Calculated properties

Sc3Ti2TaN6 in C2/m, neutral Sc vacancy (site 2 of 2), 36-atom cell, from the pure elements
functional: r²SCAN
E_f: 3.6 eV